DFT results

Formula; Symmetry; Case; Functional; Remark; Energy of formation [eV per atom]
Sr2HfTiO6; Amm2, orthorhombic; started as Cm; SevenNet-0 (machine-learned potential); -; -3.3
Sb3N5; Imm2, orthorhombic; -; DFT (LDA); doubtful: it relaxed to a cell whose proportions differ from the given one's by over 8%; 0.6
TiAlO3; R3c, rhombohedral; -; DFT-PBEsol; -; -2.9
CuSn3O4; Fmm2, orthorhombic; -; r²SCAN+rVV10; doubtful: it includes the strain energy of another functional's geometry; -1.2